Calculated properties

We ran MS2 on Al2GaScN4 [Cm, monoclinic] and found that its reciprocal of the direction-averaged inverse hole effective mass is 1.907 m0.
When Ba2TiSnO6 [P4/mmm] is calculated with DFT (PBE), the reciprocal of the direction-averaged inverse hole effective mass is 1.279 m0.
We ran DFT (LDA) on AlSrLi3Te4 [P-43m, cubic] (+1% biaxial strain in the (001) plane) and found that its reciprocal of the direction-averaged inverse hole effective mass is 0.700 m0, its energy difference ΔE with respect to the unstrained lattice is 0.921 meV per atom and its average in-plane normal stress (+ tensile, − compressive) is 0.483 GPa.
When SnSi7C8 [P3m1, trigonal] (+2.4% biaxial strain in the (0001) plane, other dimensions held) is calculated with GFN1-xTB (tight binding), the reciprocal of the direction-averaged inverse hole effective mass is 1.723 m0, the energy difference ΔE with respect to the unstrained lattice is 20.46 meV per atom and the average in-plane normal stress (+ tensile, − compressive) is 11.23 GPa.
We ran DFT (PBEsol) on Zr3HfO8 [Amm2, orthorhombic] (remark: doubtful) and found that its reciprocal of the direction-averaged inverse hole effective mass is 1.543 m0.
We ran DFT (PBEsol) on Zn2MgO3 [Cm, monoclinic] (+2.4% biaxial strain in the (100) plane) and found that its reciprocal of the direction-averaged inverse hole effective mass is 0.671 m0, its energy difference ΔE with respect to the unstrained lattice is 7.415 meV per atom and its average in-plane normal stress (+ tensile, − compressive) is 4.316 GPa.
When Mo2SeTe3 [P-6m2, hexagonal] (P3m1 order with 15% unlike pairs) is calculated with DFT (LDA) (remark: doubtful), the reciprocal of the direction-averaged inverse hole effective mass is 0.961 m0.
We ran vdW-DF-cx on calcite-type ScBO3 (+1.2% shear strain between [0001] and [1-100]) (remark: doubtful) and found that its reciprocal of the direction-averaged inverse hole effective mass is 1.408 m0.
When TiZrBa2O6 [P4/mmm, tetragonal] (+1.5% biaxial strain in the (001) plane) is calculated with DFT (PBEsol) (remark: doubtful), the reciprocal of the direction-averaged inverse hole effective mass is 1.206 m0.
We ran PBE+D3(BJ) on Al2GaInS6 [Pm, monoclinic] and found that its reciprocal of the direction-averaged inverse hole effective mass is 0.963 m0.
When AgLi2Cl3 [Immm, orthorhombic] (+2.4% biaxial strain in the (100) plane) is calculated with r2SCAN+D3(BJ) (remark: doubtful), the reciprocal of the direction-averaged inverse hole effective mass is 1.323 m0.
When CuPt-ordered Ga2PAs is calculated with GLLB-SC, the reciprocal of the direction-averaged inverse hole effective mass is 0.154 m0.
When CuNaO [I4/mmm, tetragonal] (-1% biaxial strain in the (001) plane) is calculated with DFT (LDA), the reciprocal of the direction-averaged inverse hole effective mass is 2.946 m0, the energy difference ΔE with respect to the unstrained lattice is 1.400 meV per atom and the average in-plane normal stress (+ tensile, − compressive) is -1.630 GPa.
As measured, CdSe (wurtzite, P63mc) has a hole mass of 0.63 m_e (density-of-states, valence band v1). When CdSe [P63mc] is calculated with DFT (PBE), the reciprocal of the direction-averaged inverse hole effective mass is 0.161 m0.
We ran DFT (PBE) on TiSiC2 [R3m] and found that its reciprocal of the direction-averaged inverse hole effective mass is 1.411 m0.
When SnZrGe4Si2O16 [Cm, monoclinic] (-0.8% uniaxial strain along [001]) is calculated with DFT (r2SCAN), the reciprocal of the direction-averaged inverse hole effective mass is 1.473 m0, the energy difference ΔE with respect to the unstrained lattice is 0.685 meV per atom and the uniaxial stress (tension positive) is -2.500 GPa.
We ran DFT (LDA) on Ge2SbBiS5 [P3m1, trigonal] (remark: doubtful) and found that its reciprocal of the direction-averaged inverse hole effective mass is 0.439 m0.
When Al2Sc2YN5 [R3m, rhombohedral] is calculated with DFT (r2SCAN), the reciprocal of the direction-averaged inverse hole effective mass is 0.448 m0.
When Mg2SrN2 [P4mm, tetragonal] is calculated with WC (remark: doubtful), the reciprocal of the direction-averaged inverse hole effective mass is 1.214 m0.
We ran DFT (PBE) on InSc4N5 [I4/mmm, tetragonal] (remark: doubtful: the gap is so narrow that the bands may be inverted) and found that its reciprocal of the direction-averaged inverse hole effective mass is 0.380 m0.
When H2O [P42nm] is calculated with r2SCAN+D3(BJ), the reciprocal of the direction-averaged inverse hole effective mass is 2.288 m0.
We ran DFT (PBE) on HfTiZr2O8 [I-42m] and found that its reciprocal of the direction-averaged inverse hole effective mass is 1.585 m0.
We ran PBE+D3(BJ) on LiSbO2 [P3m1, trigonal] and found that its reciprocal of the direction-averaged inverse hole effective mass is 0.378 m0.
We ran DFT (LDA) on ZrHf2S6 [P-3m1, trigonal] (+4.5% shear strain between [11-20] and [1-100]) and found that its reciprocal of the direction-averaged inverse hole effective mass is 0.586 m0.
We ran DFT (LDA) on AgK2Br3 [P-3m1, trigonal] and found that its reciprocal of the direction-averaged inverse hole effective mass is 1.181 m0, its modulus of rigidity (Hill average) is 10.24 GPa, its E_Hill is 27.63 GPa, its c11 is 42.85 GPa and its c12 is 25.92 GPa.
When InGaAlP3 [Imm2] is calculated with PBEsol+D3(BJ), the reciprocal of the direction-averaged inverse hole effective mass is 0.233 m0.
When In2PI [P-6m2, hexagonal] is calculated with rev-vdW-DF2, the reciprocal of the direction-averaged inverse hole effective mass is 4.787 m0.
We ran mBJ on BiNaSeTe [P3m1, trigonal] and found that its reciprocal of the direction-averaged inverse hole effective mass is 0.175 m0.
When TiSi2O6 [C222, orthorhombic] (-2.4% biaxial strain in the (100) plane) is calculated with DFT (PBE), the reciprocal of the direction-averaged inverse hole effective mass is 2.015 m0.
We ran GLLB-SC on an atomically thin sheet of BiLiBr4 (+1% biaxial strain in its plane) (remark: doubtful) and found that its reciprocal of the direction-averaged inverse hole effective mass is 1.089 m0.
When ZrHfCaBaO6 [F-43m, cubic] is calculated with DFT (PBEsol) (remark: doubtful), the reciprocal of the direction-averaged inverse hole effective mass is 1.232 m0.
When LaTeF [P4/nmm, tetragonal] is calculated with revPBE, the reciprocal of the direction-averaged inverse hole effective mass is 0.397 m0.